Task: estimate the DFT-PBE result for L12-ordered CoPd$_{3}$ (using the Pd$_{3}$Ir cell parameters).
Answer: magnetization M 0.80 μB per atom
As measured, unstrained CoPd3 (phase not stated) has a saturation moment per atom of 0.84 μB.

Task: estimate the DFT-r2SCAN result for SrFe$_{3}$Ge$_{4}$O$_{12}$ [No. 5].
Answer: magnetization M 0.20 μB per atom